gas-phase dissociation NiCpH → NiCp + H by CCSD(T)//ωB97X-D3(BJ) (remark: not checked against measurements) → bond dissociation energy at 0 K 2.76 eV
the gas-phase dissociation SnOF2 → SnF2 + O by B2GP-PLYP-D3(BJ)//ωB97X-D3(BJ) (remark: not checked against measurements) → bond dissociation energy at 0 K 1.88 eV
WF₃ + OH dissociation channel of the isolated WF₃(OH) molecule by r2SCAN-D4//ωB97X-D3(BJ) (remark: not checked against measurements; a ground state's spin is unsure) → bond dissociation energy at 0 K 4.60 eV
Cr–OH bond cleavage in gas-phase Cr(OH) by ωB97M-V//ωB97X-D3(BJ) (remark: not checked against measurements) → bond dissociation energy at 0 K 3.65 eV
removal of one iodine atom from an isolated ReI₂ molecule to leave ReI by r2SCAN-D4//ωB97X-D3(BJ) (remark: not checked against measurements; a ground state's spin is unsure) → bond dissociation energy at 0 K 3.47 eV
removal of one chlorine atom from an isolated RuFCl₂ molecule to leave RuFCl by CCSD(T)//ωB97X-D3(BJ) (remark: not checked against measurements) → bond dissociation energy at 0 K 2.32 eV
gas-phase dissociation SbCl2(OEt) → SbCl(OEt) + Cl by CCSD(T)//ωB97X-D3(BJ) (remark: not checked against measurements) → bond dissociation energy at 0 K 3.57 eV
gas-phase dissociation AlMe(OH) → Al(OH) + CH3 by PBE0-D3(BJ)//ωB97X-D3(BJ) (remark: not checked against measurements) → bond dissociation energy at 0 K 1.51 eV
the gas-phase dissociation IrO2(OH)2 → IrO(OH)2 + O by r2SCAN-D4//ωB97X-D3(BJ) (remark: not checked against measurements) → bond dissociation energy at 0 K 3.69 eV
TaCl₄ + OCH₂CF₃ dissociation channel of the isolated TaCl₄(OCH₂CF₃) molecule by B2GP-PLYP-D3(BJ)//ωB97X-D3(BJ) (remark: not checked against measurements) → bond dissociation energy at 0 K 4.22 eV
removal of one bromine atom from an isolated AsOBr₃ molecule to leave AsOBr₂ by CCSD(T)//ωB97X-D3(BJ) (remark: not checked against measurements) → bond dissociation energy at 0 K 2.26 eV
removal of one oxygen atom from an isolated SbOF₃ molecule to leave SbF₃ by r2SCAN-D4//ωB97X-D3(BJ) (remark: not checked against measurements) → bond dissociation energy at 0 K 2.01 eV
gas-phase dissociation GaMe2(vinyl) → GaMe(vinyl) + CH3 by B2GP-PLYP-D3(BJ)//ωB97X-D3(BJ) (remark: not checked against measurements) → bond dissociation energy at 0 K 3.21 eV
the gas-phase dissociation Ni(CO)2(N2) → Ni(CO)(N2) + CO by ωB97M-V//ωB97X-D3(BJ) (remark: not checked against measurements) → bond dissociation energy at 0 K 1.18 eV
BCl + NH₂ dissociation channel of the isolated BCl(NH₂) molecule by r2SCAN-D4//ωB97X-D3(BJ) (remark: not checked against measurements) → bond dissociation energy at 0 K 4.32 eV
TaCl₅ + CO dissociation channel of the isolated TaCl₅(CO) molecule by B2GP-PLYP-D3(BJ)//ωB97X-D3(BJ) (remark: not checked against measurements) → bond dissociation energy at 0 K 0.45 eV